Computed values

When [Pt(NH3)3(OH)]+ in aqueous media (square planar, S = 0) is calculated with B3LYP-D4/C-PCM with no outer waters, the r(O–H) for the most positive H is 0.968 Å, the ZPE is 344.5 kJ/mol and the coordination number of the Pt center is 4.
When aqueous-phase [MoO2(C7H4O3)(OH)(H2O)]− (distorted octahedral, singlet, ligand bound by 1 carboxyl O and 1 phenolic O; ligand, in any protonation state: salicylate) is calculated with B3LYP-D4/C-PCM with no outer waters, the r(O–H) for the most positive H is 0.970 Å, the ZPE is 369.0 kJ/mol and the coordination number of the Mo center is 6.
When [V(NH3)(H2O)5]2+ (solvent: water) (octahedral, spin multiplicity 4) is calculated with B3LYP-D4/C-PCM with no outer waters, the r(O–H) for the most positive H is 0.971 Å, the ZPE is 419.0 kJ/mol and the coordination number of the V center is 6.
We ran B3LYP-D4/C-PCM with no outer waters on aqueous [RuBr2(H2O)4]⁺ (octahedral, doublet) and found that its r(O–H) for the most positive H is 0.973 Å, its ZPE is 272.3 kJ/mol and its coordination number of the Ru center is 6.
We ran B3LYP-D4/C-PCM with no outer waters on [Rh(NH3)(OH)(H2O)4]2+ (solvent: water) (octahedral, S = 0) and found that its r(O–H) for the most positive H is 0.975 Å, its ZPE is 408.2 kJ/mol and its coordination number of the Rh center is 6.